HfTiZrN3 [Imm2] by DFT (LDA) => density of states within about 0.2 eV of the Fermi energy 0.384 states/eV per atom
TaRuIrCu [Pmmm] by SevenNet-l3i5 (machine-learned potential) (remark: doubtful: it relaxed to a cell whose proportions differ from the given one's by over 8%) => V/N 14.7 Å³/atom
RbMg4SbBi2 [P4/mmm] by DFT-PBEsol => formation enthalpy -0.40 eV/atom
ordered Mg0.5Hg0.5O [C2/c] by AFQMC => E_coh per atom 3.538 eV/atom